We ran r2SCAN+rVV10 on an isolated Co adatom on Mo(110) with 25% W in the top layer (remark: functionals disagree on its spin; the added element's arrangement is assumed) and found that its distance to the nearest Mo atom (at the easiest hop's saddle) is 2.40 Å, its height above the clean surface's outermost atom (at the easiest hop's saddle) is 1.92 Å, its Bader charge (at the easiest hop's saddle) is -0.13 e and its magnitude of its Hirshfeld spin moment (at the easiest hop's saddle) is 2.03 μB.